DFT results

- Al3RuSc10 in P63/mmc, no. 194: DFT (r2SCAN) interband ε2 (3 eV) 10, interband ε2 (5 eV) 5.6
- CrMn2Rh in P4/mmm, no. 123: DFT (r2SCAN) interband ε2 (3 eV) 17, interband ε2 (5 eV) 11
- BInLa2Pt6 in R-3m, no. 166: DFT (r2SCAN) interband ε2 (0.5 eV) 51, interband ε2 (0.75 eV) 46, interband ε2 (1 eV) 50, interband ε2 (1.25 eV) 36, interband ε2 (1.5 eV) 27, interband ε2 (2 eV) 19
- MgRh5Ti4 in P4/mmm, no. 123: DFT (r2SCAN) interband ε2 (3 eV) 20, interband ε2 (5 eV) 12
- Sc2Sn2Zn in P4/mbm, no. 127: DFT (r2SCAN) interband ε2 (3 eV) 14, interband ε2 (5 eV) 8.9
- MoNiP2Sr in I-4m2, no. 119: DFT (r2SCAN) interband ε2 (3 eV) 9.1, interband ε2 (5 eV) 6.3
- Ba2CuO4 in I4/mmm, no. 139: DFT (r2SCAN) interband ε2 (0.5 eV) 9.1, interband ε2 (0.75 eV) 3.4, interband ε2 (1 eV) 3.9, interband ε2 (1.25 eV) 7.0, interband ε2 (1.5 eV) 7.0, interband ε2 (2 eV) 6.3
- V5Si3B in P63/mcm: DFT (r2SCAN) interband ε2 (3 eV) 13, interband ε2 (5 eV) 9.8
- CaGa3Mg9 in C2/m, no. 12: DFT (r2SCAN) interband ε2 (0.5 eV) 129, interband ε2 (0.75 eV) 91, interband ε2 (1 eV) 61, interband ε2 (1.25 eV) 44, interband ε2 (1.5 eV) 33, interband ε2 (2 eV) 19
- Ag6BaSn2 in P4/mmm, no. 123: DFT (r2SCAN) interband ε2 (3 eV) 8.7, interband ε2 (5 eV) 4.4
- AgCu4Y in F-43m, no. 216: DFT (r2SCAN) interband ε2 (0.5 eV) 143, interband ε2 (0.75 eV) 53, interband ε2 (1 eV) 16, interband ε2 (1.25 eV) 9.4, interband ε2 (1.5 eV) 11, interband ε2 (2 eV) 21
- AlCu4Ge3Y2 in P-4m2, no. 115: DFT (r2SCAN) interband ε2 (3 eV) 13, interband ε2 (5 eV) 9.0